DFT results

| Formula | Symmetry | Method | Plasma frequency [eV] | Rms Fermi velocity [×10⁵ m/s] | Resistivity times mean free path [×10⁻¹⁶ Ω m²] | Lowest plasma frequency [eV] | Highest plasma frequency [eV] | Resistivity times mean free path along best axis [×10⁻¹⁶ Ω m²] |
|---|---|---|---|---|---|---|---|---|
| CsCe2NiS5 | Immm, #71 | DFT (r2SCAN) | 0.37 | 0.39 | 155 | 0.30 | 0.48 | 96.7 |